Crystal  Symmetry  System  lab value  Method  Remark  Static dielectric constant
LaYTl2S4  P2/m  +1.6% biaxial strain in the (001) plane  -  DFT (PBEsol)  -  24.9
trigonal CsScW2O8  P-3m1, No. 164  -  -  r2SCAN meta-GGA  -  6.7
triclinic Mg6S3OSe2  P1, No. 1  -  -  DFT (PBEsol)  -  7.5
trigonal Ra2ZnF6  P-3m1, No. 164  -  -  DFT (PBEsol)  -  14.4
triclinic CsC4N3  P-1, No. 2  -  -  DFT (PBEsol)  -  3.8
orthorhombic ScAl2B2N5  Imm2, No. 44  -  -  DFT (PBEsol)  -  19.0
tetragonal MgAg2GeS4  P-42m, No. 111  -  -  DFT (PBEsol)  doubtful  9.6
tetragonal YScV2O8  I-4, No. 82  -  -  r2SCAN meta-GGA  -  20.8
orthorhombic BeZn4SeTe4  Imm2, No. 44  (001) plane strained biaxially by -0.75%  -  DFT (PBEsol)  -  10.9
Ba2LaTaO6  R-3  -  Ba(La0.5Ta0.5)O3 (alloy): static permittivity 37 (ceramic, microwave frequency)  r2SCAN meta-GGA  -  44.7
orthorhombic perovskite LaYO3  -  -  LaYO3 (Pnma): static permittivity 29 (film, La2O3 and Y2O3 combined 1:1)  r2SCAN meta-GGA  -  39.4
BeZnTeSe  Cc  -  -  DFT (PBEsol)  -  9.9
hexagonal YTeF  P63mc, No. 186  at the lattice parameters of YSeF  -  PBEsol+D3(BJ)  -  12.8
rhombohedral MgInGaHfO6  R3, No. 146  -  -  r2SCAN+D3(BJ)  -  14.0
SiN  Pnnm  -  -  r2SCAN+D3(BJ)  -  7.8
tetragonal Al2Te4Se  I4/m, No. 87  -  -  DFT (PBEsol)  doubtful  24.7
K2GaYO4  P2/m  -  -  DFT (PBEsol)  -  37.3
tetragonal CsAgMgTe2  I-4m2, No. 119  +3% [100] uniaxial strain  -  PBEsol+D3(BJ)-ATM  -  10.2
tetragonal YNbO4  I41/amd, No. 141  shear strain of +4.5% between the [100] and [001] directions  -  r2SCAN meta-GGA  -  12.6
hexagonal NaLuO2  P63/mmc, No. 194  -2% [1-100] uniaxial strain  -  r2SCAN meta-GGA  -  13.4
wurtzite BeO  P63mc  +6.75% shear strain between [1-100] and [11-20]  unstrained BeO (P63mc): static permittivity 6.7 (ceramic)  r2SCAN+D3(BJ)-ATM  -  6.9
MgZnSe2  P3m1  -  -  DFT (PBEsol)  -  8.8
orthorhombic CdZn2Se2Te  Cmc21, No. 36  -  -  DFT (PBEsol)  doubtful  11.0
Be2CdZn2Se5  R3m  -  -  r2SCAN meta-GGA  -  9.2
monoclinic AgCdAlS3  Cm, No. 8  -  -  DFT (PBEsol)  doubtful  9.2
tetragonal KCuCl2  I-42d, No. 122  (001) plane strained biaxially by +1.5%, remaining dimensions unchanged  -  r2SCAN+D4  -  9.9
orthorhombic AlO  Imm2, No. 44  -  -  r2SCAN+D3(BJ)-ATM  -  6.5
monoclinic GaAlS3  Cc, No. 9  uniaxial [001] strain of +1.5%, laterally clamped  -  DFT (PBEsol)  -  9.8
monoclinic Ag2Ga2GeO6  C2/m, No. 12  -  -  DFT (PBEsol)  doubtful  9.1
LaNbO4  I41/a  -0.8% biaxial strain in the (001) plane  unstrained LaNbO4 (C2/c): static permittivity 19.3 (ceramic, microwave frequency)  r2SCAN meta-GGA  -  16.9
orthorhombic Ca2MgPAs  Cmc21, No. 36  -  -  DFT (PBEsol)  -  16.0
tetragonal Cs2Rb2OBr2  I4/mmm, No. 139  -  -  r2SCAN meta-GGA  -  7.8